With PBE+D3(BJ), we obtain for zinc-blende CdTe [F-43m, no. 216] (remark: doubtful: it includes the strain energy of another functional's geometry) a ΔH_f of -0.34 eV per atom. Experiment gives it a formation enthalpy of -100.7 kJ/mol (298.15 K, calorimetry).
Calculations on tetragonal Li3PS4 [I-42m, no. 121] with PBE yield a ΔH_f of -0.94 eV per atom.
With r2SCAN, we obtain for tetragonal Ni3IrGe2Si2 [I4mm, no. 107] a ΔH_f of -0.30 eV per atom.
With PET-OMat-S (machine-learned potential), we obtain for monoclinic Sn2GeSb6S3Te9 [Cm, no. 8] (remark: doubtful: it includes the strain energy of another functional's geometry) a ΔH_f of -0.16 eV per atom.
Calculations on rhombohedral MgZnO2 [R-3m, no. 166] with PBE+D3(BJ) yield a ΔH_f of -2.20 eV per atom.
With r2SCAN, we obtain for zinc-blende GaP a ΔH_f of -0.53 eV per atom. In the lab, GaP (F-43m) shows a formation enthalpy of -102 kJ/mol, or -0.529 eV/atom (cubic).
With PBEsol, we obtain for trigonal Ta2Nb3VN6 [P3, no. 143] a ΔH_f of -1.31 eV per atom.
Calculations on BaAu2 [P6/mmm] with PBEsol yield a ΔH_f of -0.67 eV per atom.
With PBEsol, we obtain for sillimanite (Al2SiO5) [Pnma, no. 62] a ΔH_f of -3.04 eV per atom. Experimentally, it has a formation enthalpy of -2587.8 kJ/mol (sillimanite, 298 K).
With PBEsol, we obtain for double perovskite Cs2AgInBr6 [Fm-3m, no. 225] a ΔH_f of -1.29 eV per atom.
Calculations on monoclinic ScAlN2 [C2/m, no. 12] with PBEsol yield a ΔH_f of -1.63 eV per atom.
With PBE, we obtain for Cs3RbBr2I2 [R-3m] (remark: doubtful: it includes the strain energy of another functional's geometry) a ΔH_f of -1.82 eV per atom.
Calculations on rhombohedral Sn4SeSO6 [R3m, no. 160] with LDA (remark: doubtful: it includes the strain energy of another functional's geometry) yield a ΔH_f of -1.44 eV per atom.
Calculations on orthorhombic Ni4CuAuIn6 [Immm, no. 71] with PBE yield a ΔH_f of -0.16 eV per atom.
Calculations on tetragonal ScGe2NbO8 [I-4m2, no. 119] with PBEsol yield a ΔH_f of -2.41 eV per atom.
With PBE, we obtain for trigonal Sr3Zr2NbO9 [P-3m1, no. 164] a ΔH_f of -3.08 eV per atom.
Calculations on monoclinic In4Br3Cl [Cm, no. 8] with r2SCAN yield a ΔH_f of -0.88 eV per atom.
Calculations on a sheet of r-BN [R3m] (1 layer) with rev-vdW-DF2 yield a ΔH_f of -1.30 eV per atom.
Calculations on monoclinic ScGaY2N4 [Pm, no. 6] with r2SCAN+D3(BJ) (remark: doubtful: it includes the strain energy of another functional's geometry) yield a ΔH_f of -1.46 eV per atom.
Calculations on monoclinic Ni3Cu3Sn2 [Pm, no. 6] with rVV10 (remark: doubtful: it includes the strain energy of another functional's geometry) yield a ΔH_f of -0.03 eV per atom.
With r2SCAN+rVV10, we obtain for high-temperature clinoenstatite (MgSiO3) [C2/c, no. 15] (remark: doubtful: it includes the strain energy of another functional's geometry) a ΔH_f of -3.15 eV per atom. As measured, MgSiO3 (enstatite (α1), Pbca) has a formation enthalpy of -1550 kJ/mol (298 K).
With SCAN, we obtain for orthorhombic HfTi2C3 [Immm, no. 71] (remark: doubtful: it includes the strain energy of another functional's geometry) a ΔH_f of -1.01 eV per atom.
With PET-MAD-S 1.6+D3(BJ) (machine-learned potential), we obtain for rhombohedral WSSe [R3m, no. 160] a ΔH_f of -0.82 eV per atom.
With PBEsol, we obtain for trigonal MoAlSi [P3212, no. 153] a ΔH_f of -0.46 eV per atom.
With PBE+D3(BJ), we obtain for Bi2SbAsSeTe5 [Pm] a ΔH_f of -0.15 eV per atom.
With revPBE, we obtain for rhombohedral AlIn3S6 [R3, no. 146] (remark: doubtful: it includes the strain energy of another functional's geometry) a ΔH_f of -0.55 eV per atom.
With rVV10, we obtain for TiCr2Si6 [C222] (remark: doubtful: it includes the strain energy of another functional's geometry) a ΔH_f of -0.24 eV per atom.
Calculations on monoclinic Ag3Cr3SeS2Te3 [Cm, no. 8] with PBEsol (remark: doubtful: it includes the strain energy of another functional's geometry) yield a ΔH_f of -0.20 eV per atom.
With r2SCAN, we obtain for orthorhombic Ru3NiPt2Al6 [Cmmm, no. 65] a ΔH_f of -0.92 eV per atom.
Calculations on monoclinic HfZr2TiSe8 [P2/m, no. 10] with LDA (remark: doubtful: it includes the strain energy of another functional's geometry) yield a ΔH_f of -1.33 eV per atom.
Calculations on monoclinic TiTaAl4 [P2/m, no. 10] with LDA yield a ΔH_f of -0.36 eV per atom.
With PBEsol, we obtain for CdZnAl4O8 [F-43m] a ΔH_f of -2.59 eV per atom.